Computed values

HSE06 with spin–orbit coupling gives electrons in Cs2Mg(H2P2O7)2·2H2O (space group No. 2) a S at carrier concentration 1e+18 cm⁻³ and T = 300 K of -403 μV/K, a S at carrier concentration 1e+19 cm⁻³ and T = 300 K of -212 μV/K and a S at carrier concentration 1e+20 cm⁻³ and T = 300 K of -68 μV/K. r²SCAN with spin–orbit coupling predicts that holes in BiInO4 (space group No. 13) (remark: The undoped crystal's own electrons and holes change the coefficient by 10 μV/K or more up to 10¹⁹ per cm³ at 300 K, up to 10²⁰ at 600 K and up to 10²¹ at 900 K, and the second set's often at heavier doping and lower temperature too. Those values, of which some even have their sign reversed, hang on the gap, and on giving electrons and holes the same relaxation time. r2SCAN usually makes a gap too narrow. HSE06 gives these bands a gap of 1.16 eV) has a S at carrier concentration 1e+18 cm⁻³ and T = 300 K of 105 μV/K, a S at carrier concentration 1e+19 cm⁻³ and T = 300 K of 574 μV/K, a S at carrier concentration 1e+20 cm⁻³ and T = 300 K of 393 μV/K and a S at carrier concentration 1e+21 cm⁻³ and T = 300 K of 203 μV/K. HSE06 with spin–orbit coupling predicts that holes in Na2PdSe2 (space group No. 36) has a S at carrier concentration 1e+18 cm⁻³ and T = 300 K of 562 μV/K, a S at carrier concentration 1e+19 cm⁻³ and T = 300 K of 366 μV/K, a S at carrier concentration 1e+20 cm⁻³ and T = 300 K of 187 μV/K and a S at carrier concentration 1e+21 cm⁻³ and T = 300 K of 56 μV/K. r²SCAN with spin–orbit coupling predicts that holes in Ba2Mg(BO3)2 (space group No. 166) has a S at carrier concentration 1e+18 cm⁻³ and T = 300 K of 573 μV/K, a S at carrier concentration 1e+19 cm⁻³ and T = 300 K of 376 μV/K, a S at carrier concentration 1e+20 cm⁻³ and T = 300 K of 190 μV/K and a S at carrier concentration 1e+21 cm⁻³ and T = 300 K of 57 μV/K.